Computed values

Calculations on Rb2Sn2SeS2 (space group C2/m) with r²SCAN+rVV10 yield a mean Bader basin volume (Rb) of 27.9 Å³, a mean Bader basin volume (Sn) of 25.6 Å³, a mean Bader basin volume (Se) of 37.2 Å³ and a mean Bader basin volume (S) of 35.3 Å³. Calculations on Pb2Rb2S3 (space group C2/c) with r²SCAN+rVV10 yield a mean Bader basin volume (Rb) of 28.6 Å³, a mean Bader basin volume (Pb) of 30.9 Å³ and a mean Bader basin volume (S) of 34.4 Å³. Calculations on B2N4Sr3 (space group Immm) with DFT (r2SCAN) yield a mean Bader basin volume (Sr) of 18.2 Å³, a mean Bader basin volume (B) of 3.7 Å³ and a mean Bader basin volume (N) of 20.6 Å³. Calculations on La8Sr (space group I4/mmm) with DFT (r2SCAN) yield a mean Bader basin volume (Sr) of 26.2 Å³ and a mean Bader basin volume (La) of 40.2 Å³. With r²SCAN+U, we obtain for CaCr2O9P2 (space group Pnma) a mean Bader basin volume (Ca) of 12.1 Å³, a mean Bader basin volume (Cr) of 8.0 Å³, a mean Bader basin volume (P) of 2.7 Å³ and a mean Bader basin volume (O) of 14.4 Å³. With r²SCAN+rVV10, we obtain for Br3GeRb (space group Pna21) a mean Bader basin volume (Rb) of 29.1 Å³, a mean Bader basin volume (Ge) of 19.1 Å³ and a mean Bader basin volume (Br) of 39.9 Å³. With r²SCAN+U, we obtain for FeNpO5Sr (space group C2/c) a mean Bader basin volume (Sr) of 17.8 Å³, a mean Bader basin volume (Fe) of 12.4 Å³, a mean Bader basin volume (Np) of 14.0 Å³ and a mean Bader basin volume (O) of 15.5 Å³. With DFT (r2SCAN), we obtain for Ag2CaF8Sn (space group P2/m) a mean Bader basin volume (Ag) of 19.9 Å³, a mean Bader basin volume (Ca) of 12.3 Å³, a mean Bader basin volume (Sn) of 9.4 Å³ and a mean Bader basin volume (F) of 13.8 Å³. Calculations on Ti5CrCo6 (space group Cmmm) with DFT (r2SCAN) yield a mean Bader basin volume (Ti) of 9.7 Å³, a mean Bader basin volume (Cr) of 12.0 Å³ and a mean Bader basin volume (Co) of 16.1 Å³. With DFT (r2SCAN), we obtain for TaNbZn2 (space group P4/mmm) a mean Bader basin volume (Ta) of 16.8 Å³, a mean Bader basin volume (Nb) of 15.9 Å³ and a mean Bader basin volume (Zn) of 15.3 Å³. With DFT (r2SCAN), we obtain for AgBaGeMg2 (space group I4mm) a mean Bader basin volume (Ba) of 28.4 Å³, a mean Bader basin volume (Mg) of 9.0 Å³, a mean Bader basin volume (Ag) of 39.8 Å³ and a mean Bader basin volume (Ge) of 41.9 Å³. Calculations on Ca2Ga (space group Pnma) with DFT (r2SCAN) yield a mean Bader basin volume (Ca) of 17.4 Å³ and a mean Bader basin volume (Ga) of 52.5 Å³. Calculations on Ag3Br6Cl2Re (space group C2/m) with r²SCAN+rVV10 yield a mean Bader basin volume (Ag) of 19.5 Å³, a mean Bader basin volume (Re) of 14.7 Å³, a mean Bader basin volume (Br) of 31.3 Å³ and a mean Bader basin volume (Cl) of 27.2 Å³. With r²SCAN+rVV10, we obtain for Cs3HF2 (space group P-3m1) a mean Bader basin volume (Cs) of 37.3 Å³, a mean Bader basin volume (H) of 18.7 Å³ and a mean Bader basin volume (F) of 17.7 Å³. Calculations on GaNiRh2 (space group P4/mmm) with DFT (r2SCAN) yield a mean Bader basin volume (Rh) of 15.5 Å³, a mean Bader basin volume (Ni) of 10.4 Å³ and a mean Bader basin volume (Ga) of 10.5 Å³. Calculations on LiGaZrCl6 (space group P-31c) with r²SCAN+rVV10 yield a mean Bader basin volume (Li) of 3.6 Å³, a mean Bader basin volume (Ga) of 22.8 Å³, a mean Bader basin volume (Zr) of 11.7 Å³ and a mean Bader basin volume (Cl) of 31.6 Å³. With DFT (r2SCAN), we obtain for Ge2SSc6Se3 (space group C2/m) a mean Bader basin volume (Sc) of 11.3 Å³, a mean Bader basin volume (Ge) of 29.9 Å³, a mean Bader basin volume (Se) of 29.6 Å³ and a mean Bader basin volume (S) of 26.2 Å³. With DFT (r2SCAN), we obtain for Au9Ga2La3 (space group Immm) a mean Bader basin volume (La) of 21.5 Å³, a mean Bader basin volume (Au) of 23.0 Å³ and a mean Bader basin volume (Ga) of 15.4 Å³. With DFT (r2SCAN), we obtain for Ga2YZn5 (space group Immm) a mean Bader basin volume (Y) of 17.2 Å³, a mean Bader basin volume (Zn) of 16.1 Å³ and a mean Bader basin volume (Ga) of 18.8 Å³. With r²SCAN+rVV10, we obtain for Cu2C4N2H3SCl (space group P-1) a mean Bader basin volume (Cu) of 13.6 Å³, a mean Bader basin volume (C) of 9.3 Å³, a mean Bader basin volume (N) of 12.1 Å³, a mean Bader basin volume (H) of 5.7 Å³, a mean Bader basin volume (S) of 18.5 Å³ and a mean Bader basin volume (Cl) of 28.4 Å³. Calculations on BaCuPuSe3 (space group Cmcm) with r²SCAN+rVV10 yield a mean Bader basin volume (Ba) of 26.8 Å³, a mean Bader basin volume (Cu) of 14.8 Å³, a mean Bader basin volume (Pu) of 20.8 Å³ and a mean Bader basin volume (Se) of 31.8 Å³. With r²SCAN+rVV10, we obtain for C22H24N6O12Zn2 (space group P-1) a mean Bader basin volume (N) of 12.1 Å³, a mean Bader basin volume (H) of 4.2 Å³, a mean Bader basin volume (Zn) of 9.8 Å³, a mean Bader basin volume (C) of 8.8 Å³ and a mean Bader basin volume (O) of 16.6 Å³. Calculations on C28H18Br4CuF2N2O2 (space group C2) with r²SCAN+rVV10 yield a mean Bader basin volume (N) of 12.7 Å³, a mean Bader basin volume (H) of 6.5 Å³, a mean Bader basin volume (Cu) of 11.3 Å³, a mean Bader basin volume (C) of 10.1 Å³, a mean Bader basin volume (O) of 13.5 Å³ and a mean Bader basin volume (Br) of 33.9 Å³. With r²SCAN+U, we obtain for WMoF6 (space group R-3) a mean Bader basin volume (W) of 13.9 Å³, a mean Bader basin volume (Mo) of 12.8 Å³ and a mean Bader basin volume (F) of 14.5 Å³. Calculations on F11LaPd2 (space group I4/mcm) with DFT (r2SCAN) yield a mean Bader basin volume (La) of 18.1 Å³, a mean Bader basin volume (Pd) of 10.4 Å³ and a mean Bader basin volume (F) of 14.1 Å³. With DFT (r2SCAN), we obtain for GeLa2Si2 (space group Cmcm) a mean Bader basin volume (La) of 24.1 Å³, a mean Bader basin volume (Ge) of 27.6 Å³ and a mean Bader basin volume (Si) of 21.8 Å³. Calculations on ScVAu4 (space group P4/mmm) with DFT (r2SCAN) yield a mean Bader basin volume (Sc) of 10.1 Å³, a mean Bader basin volume (V) of 10.9 Å³ and a mean Bader basin volume (Au) of 21.0 Å³. Calculations on CaS4Ti2 (space group P-1) with DFT (r2SCAN) yield a mean Bader basin volume (Ca) of 13.1 Å³, a mean Bader basin volume (Ti) of 9.6 Å³ and a mean Bader basin volume (S) of 27.4 Å³. Calculations on Fe2Si2Yb (space group I4/mmm) with DFT (r2SCAN) yield a mean Bader basin volume (Yb) of 14.5 Å³, a mean Bader basin volume (Fe) of 13.3 Å³ and a mean Bader basin volume (Si) of 17.7 Å³. With r²SCAN+U, we obtain for Ag2F8Fe (space group P-3m1) a mean Bader basin volume (Ag) of 16.8 Å³, a mean Bader basin volume (Fe) of 6.5 Å³ and a mean Bader basin volume (F) of 13.7 Å³. With r²SCAN+rVV10, we obtain for FeC4PH12Br4 (space group F-43m) a mean Bader basin volume (Fe) of 12.5 Å³, a mean Bader basin volume (C) of 13.2 Å³, a mean Bader basin volume (P) of 6.2 Å³, a mean Bader basin volume (H) of 6.4 Å³ and a mean Bader basin volume (Br) of 39.5 Å³. With r²SCAN+rVV10, we obtain for Br6IrRh (space group C2) a mean Bader basin volume (Rh) of 14.5 Å³, a mean Bader basin volume (Ir) of 16.2 Å³ and a mean Bader basin volume (Br) of 29.5 Å³.